DFT results

Crystal & Space group & Method & Result \\
\hline
C10H12Cu2N10O2 & P21/c & HSE06 & sizes of the largest moments within atomic spheres (Cu) 0.71 μB \\
PbInTiI6 & P1, #1 & HSE06 & sizes of the largest moments within atomic spheres (Ti) 0.93 μB \\
NaCoInF6 & P-31c, #163 & HSE06 & sizes of the largest moments within atomic spheres (Co) 2.66 μB \\
Rb2KWCl8 & P-1, #2 & HSE06 & sizes of the largest moments within atomic spheres (W) 0.60 μB \\
ZrNbTe4 & P2/m, #10 & HSE06 & sizes of the largest moments within atomic spheres (Nb) 0.70 μB \\
ZnCoAl4O8 & F-43m & HSE06 & sizes of the largest moments within atomic spheres (Co) 2.51 μB \\
ZnFeP2O7 & P-1, #2 & HSE06 & sizes of the largest moments within atomic spheres (Fe) 3.37 μB \\
CaNi2RuO6 & R3 & HSE06 & sizes of the largest moments within atomic spheres (Ni) 1.65 μB; sizes of the largest moments within atomic spheres (Ru) 1.60 μB; sizes of the largest moments within atomic spheres (O) 0.26 μB \\
MgCr3(SO4)6 & P1, #1 & HSE06 & sizes of the largest moments within atomic spheres (Cr) 2.45 μB \\
Cu3Ti2Nb2O12 & C2/m, #12 & HSE06 & sizes of the largest moments within atomic spheres (Cu) 0.74 μB \\
K2ZrOsO6 & Fm-3m, #225 & HSE06 & sizes of the largest moments within atomic spheres (Os) 0.86 μB \\
CoSb2O3I2 & P-1, #2 & HSE06 & sizes of the largest moments within atomic spheres (Co) 2.52 μB \\
Ag2CrF6 & P42/mnm, #136 & HSE06 & sizes of the largest moments within atomic spheres (Cr) 2.34 μB; sizes of the largest moments within atomic spheres (Ag) 0.32 μB \\
Ca6NiN5 & P63/mcm, #193 & HSE06 & sizes of the largest moments within atomic spheres (Ni) 0.56 μB \\
RbAgCoCl6 & C2 & HSE06 & sizes of the largest moments within atomic spheres (Co) 2.69 μB; sizes of the largest moments within atomic spheres (Ag) 0.63 μB; sizes of the largest moments within atomic spheres (Cl) 0.23 μB \\
SrCa7Mn5Ti3O24 & Cm & HSE06 & sizes of the largest moments within atomic spheres (Mn) 2.60 μB \\